Simulation summary

crystal & space group & theory & result \\
\hline
Ba$_{2}$AgRuO$_{5}$ & #123 & DFT (r2SCAN) & theoretical density 6.81 g/cc; E$_{hull}$ (compound itself excluded from the hull) 38 meV per atom; E$_{coh}$ 4.94 eV per atom \\
MgB$_{2}$C$_{2}$ & #44 & DFT (r2SCAN) & theoretical density 2.47 g/cc; E$_{hull}$ (compound itself excluded from the hull) 53 meV per atom; E$_{coh}$ 6.04 eV per atom; electronic DOS g(E$_{F}$) 0.01 per eV per atom \\